Calculated properties

## clean TiN(100), surface Ti atom (bonded to 5 N, and to P of the adsorbate; 0.1 Å below the adsorbate-free surface's top heavy atom) beside intact adsorbed PH3, coverage 0.86 × 10¹⁴ cm⁻²
r2SCAN+rVV10 results
shortest Ti–N bond length: 2.08 angstrom
distance from Ti to its farthest bonded N neighbor: 2.14 angstrom
Ti(surface)-P(adsorbate) bond distance: 2.63 angstrom

## amorphous SiOₓ (x = 1.5) containing one interstitial La atom, charge 0 e, most stable site in each amorphous cell, cell-averaged
r2SCAN results
remark: not checked against measurements; the glass is a bond-switching model
solution energy with respect to elemental bulk La: -0.03 eV
solution energy relative to an isolated La atom: -3.96 eV

## Mo_Nb defect at the (11-20) 180° domain wall in R3c LiNbO3, Y wall, defect charge +1 e, site (0.5, 0.5, 0.5) of the paraelectric rhombohedral parent cell, A_wall = 82 Å² per defect
PBEsol on r2SCAN+rVV10 geometries results
remark: not checked against measurements; uncorrected for its images' field, which can attract the wall
defect–domain-wall binding energy (positive = attractive): 0.025 eV
defect energy offset between the two domains, magnitude: 0.003 eV

## bare (0001)-oriented ruthenium surface, C atom (bonded to H, N and 2 C; C-N 1.48 Å, C-C 1.52 to 1.53 Å) of intact adsorbed SiH3(NiPr2), coverage 0.99 × 10¹⁴ cm⁻²
RPBE ΔSCF on r2SCAN+rVV10 geometries results
remark: not checked against measurements; at best metastable, as a reacted form is lower
core-level C 1s binding-energy shift (relative to C bonded to H, N and 2 C in gaseous SiH3(NiPr2), after adding the adsorbate-free surface's work function): -1.08 eV

## Si in place of one Mo atom 1.2 Å below the Si-terminated hexagonal MoSi2(10-11) surface, Si relaxes off the site
rev-vdW-DF2 results
remark: this method missed its lab check on pure metals
substitution energy of Si for Mo relative to bulk Si and bulk Mo: 2.23 eV
E_seg (vs. equivalent site 4.6 Å deep, negative when this site is preferred): -1.89 eV

## gas-phase reaction BH2(NiPr2) → BH + HNiPr2
transition-state theory on PBE0-D3(BJ) results
remark: not checked against measurements; the saddle lies below the separated products
log10 k∞ (s⁻¹) at 200 °C: -38.9
log10 k∞ (s⁻¹) at 300 °C: -28.9
log10 k∞ (s⁻¹) at 400 °C: -21.9

## amorphous Ga-Zn-O with Ga:Zn = 2:1, O atom (bonded to 3 Ga; 3.09 Å from the defect) at an O vacancy (charge +2; the missing O was bonded to 3 Ga; nearest metals Ga at 2.0 Å, Ga at 2.2 Å, Ga at 2.4 Å, Zn at 3.1 Å and Ga at 3.1 Å)
r2SCAN results
remark: not checked against measurements; a learned potential made the glass; without the cell's charged background, about 0.2 eV higher per unit of positive charge; with the core hole its sign may differ
initial-state oxygen 1s core-electron binding energy minus its mean value in the film without defects: 0.56 eV
O 1s binding energy shift in the initial-state approximation, relative to the same atom without the defect: 0.29 eV

## a-Si3N4 surface bearing 4.3 NH2 groups and 4.3 NH groups per nm², reaction [C6H4N3]* + Ru(tmm)(CO)3 → [C6H4N3]Ru(tmm)(CO)2* + CO (Ru(tmm)(CO)3 = tricarbonyl(trimethylenemethane)ruthenium) at a full inhibitor layer of benzotriazole (bound by benzotriazole + NH2* → C6H4N3* + NH3; 3.4 per nm²), less one molecule per cell,, simulation cell cross-section 1.16 nm²
rev-vdW-DF2//r2SCAN+rVV10 results
remark: not checked against measurements; from a constrained structure, not a true saddle; its edge-sharing tetrahedra may be unusually reactive; one patch of a glass that a learned potential made; the slab has a lower form
transition-state energy referenced to the reactants at infinite separation: 1.37 eV
activation barrier from the adsorbed state: 1.98 eV

## monoclinic hafnium dioxide in P2_1/c, no. 14, C(O)-C(O) complex, charge +1, spin 1/2, on the O site with 3 Hf at a mean 2.08 Å and the O site with 3 Hf at a mean 2.08 Å, about C1 symmetry, nucleus: Hf with 6 O at 2.04 to 2.25 Å and 1 C at 2.33 Å, 3.25 Å from the atom with the most spin
r2SCAN on HSE06 geometries results
remark: hardly checked against measurements for such a metal; the orbital term is left out, and may be large; the isotropic part lacks core polarization
isotropic hyperfine coupling constant of ¹⁷⁷Hf: 51.0 MHz
axial hyperfine constant b of hafnium-177 with A∥ = a + 2b: 4.10 MHz

## bare NiSi(010), in the setting Pnma, whose b is the shortest axis, surface Ni atom (bonded to 4 Si, and to C of the adsorbate; 0.1 Å above the adsorbate-free surface's top heavy atom) beside reacted hexafluorobutadiene (split into C4F5 (on Ni and Si) and F (on Si)), coverage 0.89 per nm²
RPBE ΔSCF on r2SCAN+rVV10 geometries results
remark: its lab check passed, but had no case like this; the thin slab distorts; the surface is metastable, as it has a lower form; other products may be lower
Ni 2p3/2 chemical shift referenced to the substrate's own Ni 2p3/2 line: -0.46 eV

## bond scission of adsorbed CH2CH2OH that gives CHCH2OH* and H* on iridium (111)
optB88-vdW//rev-vdW-DF2 results
remark: the same calculation in rev-vdW-DF2 missed its lab check
reaction barrier measured from the adsorbed reactant: 0.56 eV

## Co4SnSb12 in Im-3, no. 204, structure optimized with r2SCAN
r2SCAN + Boltzmann transport with a constant mean free path results
remark: this method missed its lab check; the bands' parts of the mean Hall coefficient nearly cancel, so unequal scattering could change even its sign
ordinary Hall effect (OHE) coefficient at 295 K (weak field, negative for electrons): -4.14 ×10⁻¹⁰ m³/C

## Zn2SiO4 with an amorphous structure, reaction Si-O + H2O → Si-OH + H-O of one molecule with one Si-O bond, at one Si–O–Zn linkage of 145° chosen for a low-energy product, scissile bond 1.59 Å, 4 O around the attacked Si, 1 Si and 1 Zn around the leaving O
PBE0-D3(BJ) on r2SCAN+rVV10 geometries results
remark: a learned potential made the glass
calculated gamma-point energy gap of the simulation cell before exposure to the molecule: 4.85 eV

## In(OH)2(H2O)–PH2 + H2O (aqueous In–P cleavage assisted by NH3, InP cluster model), 3 extra explicit H2O, [etchant] = 1 M, hydrolysis pathway
ωB97M-V/SMD//B3LYP-D4 results
remark: this method missed its lab check; the change with temperature is unreliable; the metal has fewer neighbors than in many solids, so may react far more easily than its film; the metal may hold too few waters; ωB97M-V's barriers on metals are below measured ones
largest free energy barrier at 80 °C measured from the reactants or any preceding on- or off-pathway minimum: 107.1 kJ mol⁻¹
per-bond log10 TST rate (rate in s⁻¹) for 1 M etchant at T = 80 °C: -3.0

## Ti2TlC in P63/mmc, r2SCAN structure
r2SCAN + Boltzmann transport with a constant mean free path results
remark: this method missed its lab check; so anisotropic that a polycrystal's value can lie far from the mean
apparent carrier conc. n_Hall at 295 K (from magnitude of avg. R_H): 1.87 ×10²² cm⁻³
μ_H(295 K) per nm of mean free path: 1.62 cm² V⁻¹ s⁻¹

## Rh (metallic rhodium) in Fm-3m, no. 225, unsupported 1.76-nm-thick nanosheet with (111) faces, made, 8 atomic layers thick, top surface covered by an ordered hydrogen overlayer at 8 atoms nm⁻²
PBEsol on rescaled r2SCAN geometries results
remark: functionals differ widely on its moments
electronic density of states D(E_F) per atom of the conducting material: 1.38 states/(eV atom)

## O interstitial in amorphous In-Ga-Zn-O (In:Ga:Zn = 1:4:1), at a site where it rests at charge 0 as a peroxide ion, with O bonded to Ga at 2.03 Å, Ga at 2.10 Å, and O bonded to Zn at 2.03 Å, In at 2.17 Å, In at 2.25 Å
r2SCAN results
remark: a learned potential made the glass; not checked against measurements, and a related check on crystals missed; one site in one model
(0/−2) charge transition level above the VBM: 0.49 eV

## clean TiC(100), surface Ti atom (bonded to 6 C; 2.2 Å below the surface's top heavy atom; one of 13 alike)
r2SCAN on r2SCAN+rVV10 geometries results
ground-state partial charge on Ti from Bader analysis: 1.75 e
Ti Bader charge (core-hole state, incl. hole charge): 1.44 e

## Si(110), with one H on each top Si atom, etch step (*Si)(*SiH)2Si(OH) + H2O(g) + NH3(g) → (*Si)(*SiH)Si(OH)2 + *SiH2 + NH3(g) (H2O breaking the Si-Si chain bond, with NH3 as the proton's relay), 1.25 nm² cell
r2SCAN+rVV10 results
zero-point vibrational energy (ZPVE) correction to the barrier height from the adsorbed state: -0.10 eV
ZPE correction to the transition-state energy relative to the separated reactants: 0.07 eV
zero-point energy correction to the co-adsorption energy of the two reactant molecules: 0.16 eV
ZPE(separated products) − ZPE(separated reactants): 0.03 eV

## clean (111)-oriented platinum surface, one impact of a neutral 14.3 eV Xe atom, projectile launched 45° from the normal, aimed to miss one top-layer platinum atom by 0.92 Å and another by 1.05 Å, 0 K substrate, taken when the projectile feels the strongest force
PBEsol on r2SCAN geometries results
remark: not checked against measurements; one trajectory, not a mean
PE vs. resting slab + distant projectile: 6.21 eV

## La2Ir3Ge5 in Ibam, r2SCAN structure, axes c < a < b
LAK + Boltzmann transport with a constant mean free path results
remark: not checked against measurements
transverse orbital magnetoresistance Δρ/ρ at Bλ = 100 T nm (averaged over three axes): 5.5 %
transverse orbital magnetoresistance Δρ/ρ at Bλ = 1000 T nm (averaged over three axes): 100 %
relative resistivity change from orbital motion in a longitudinal magnetic field, averaged over three axes at Bℓ = 100 T nm: 2.3 %
relative resistivity change from orbital motion in a longitudinal magnetic field, averaged over three axes at Bℓ = 1000 T nm: 28 %

## InGaZnO4 quenched into the amorphous state at 3 K ps⁻¹, Ga atom (neighbours O at 1.90, 1.93, 1.94, 1.98 and 1.98 Å; H at 2.11 Å; nearest metal Ga at 2.98 Å; 2.11 Å from the defect) at interstitial H (charge 0; as H on metal; nearest metals Zn at 1.7 Å, Ga at 2.1 Å, Ga at 2.6 Å, In at 2.9 Å and In at 3.3 Å)
HSE06 on r2SCAN geometries results
remark: a learned potential made the glass; the structure isn't a minimum in HSE06; this form is never the stable one in HSE06
spin-up minus spin-down s-electron count in the atomic PAW sphere: -0.004 electrons
spin-up minus spin-down p occupancy of the atom's PAW sphere: 0.000 electrons
d contribution to the atomic spin moment inside the PAW sphere: 0.009 electrons

## wz-AlN:Mg,Hf with 8.33% Mg and 8.33% Hf as percentages of all cation sites, (0001) film, +2% biaxial strain, one Al40Mg4Hf4N48 SQS
LDA results
remark: not checked against measurements
a-axis length: 3.218 angstrom
cell parameter c: 4.871 angstrom

## gas-phase dissociative ionization e⁻ + NsBu2 → CH3CH2CHNCH(CH3)CH2CH3⁺ + CH3 + 2 e⁻, parent molecule: di-sec-butylaminyl radical
ωB97M-V//ωB97X-D3(BJ) results
remark: not checked against measurements
thermochemical onset at 0 K: 9.17 eV

## [1-10] asymmetric tilt boundary Σ9 (5 5 11)/(1 1 13) in fcc-Cu
r2SCAN results
remark: may depend on the cell's size
largest interstitial void radius, measured to the nearest nucleus: 1.94 angstrom

## tetragonal rutile stannic oxide, Cl(O) center
r2SCAN results
chlorine Bader net charge at a total defect charge of +1: -0.60 e

## rs-Al0.75Sc0.25N doped with 18.8 cat.% Zn and compensated by V_N on 6.25% of the N sites, σ = 0, single SQS configuration, Al27Sc12Zn9N45
r2SCAN+rVV10 results
effective coordination number around Al: 5.4
mean Al bond length: 2.034 angstrom
effective coordination number around Sc: 5.6
mean Sc bond length: 2.167 angstrom
effective coordination number around Zn: 4.9
mean Zn bond length: 2.129 angstrom

## Nd-substituted rutile TiO2 (12-f.u. supercell, 2 Nd_Ti, 1 oxygen vacancy), most stable ordering identified (P1), optimized at zero stress, undistorted rutile axes labeled so that a ≤ b
PBEsol results
remark: the same calculation in r2SCAN+rVV10 missed its lab check; the rutile cell is partly reconstructed; the rutile cell can't hold a distortion that may lower it; the cell is polar, so this may be a frozen ferroelectric's response; undoped rutile TiO2 comes out much too soft
frequency of the soft mode polarized along a: 179 cm-1
soft TO mode frequency for E ∥ b: 134 cm-1
soft-mode wavenumber along c: 46 cm-1
fraction of the a-axis ionic permittivity due to the soft mode: 0.22
ratio of the soft-mode dielectric strength to the ionic permittivity along b: 0.13
fraction of the c-axis ionic permittivity due to the soft mode: 0.11

## the aqueous cleavage of the Ge-Ge bond of GeH(OH)2-GeH3 (a cluster model of germanium) by F⁻, 3 further explicit waters, etchant at 1 mol/L, associative path
PBE0-D3(BJ)/SMD//B3LYP-D4 results
remark: this method missed its lab check; ωB97M-V's barriers for Ge and SiGe are far above those from measured etch rates
Gibbs free energy barrier at 25 °C (largest rise from the reactants or any preceding minimum): 116.6 kJ mol⁻¹
per-bond log10 TST rate (rate in s⁻¹) for 1 M etchant at T = 25 °C: -7.6

## Si dangling bond backed by two C and one N near the nitrided SiO2/4H-SiC(11-20) interface, 0.6 Å into the 4H-SiC from interface 1, total charge 0, reaction: Si• + HCl → Si-Cl + H
RPBE results
remark: one path at one site in one model; the start is hardly a minimum; the reactants have a lower arrangement; not checked against measurements
barrier for the forward reaction: 0.01 eV

## [In(C9H6NO)(H2O)4]²⁺(aq), octahedral, singlet, ligand bound by 1 phenolic O and 1 ring N; ligand, in any protonation state: 8-hydroxyquinolinate
B3LYP-D4/C-PCM with no outer waters results
remark: a structure keeps a stray imaginary mode
length of the O–H bond to the most positive H atom: 0.974 angstrom
zero-point energy: 601.7 kJ mol⁻¹
ligancy of In: 6

## the gas-phase ion-pair formation e⁻ + Nb(SH)4 → Nb(SH)3⁺ + SH⁻ + e⁻
r2SCAN-D4//ωB97X-D3(BJ) results
remark: not checked against measurements
thermochemical onset at 0 K: 8.59 eV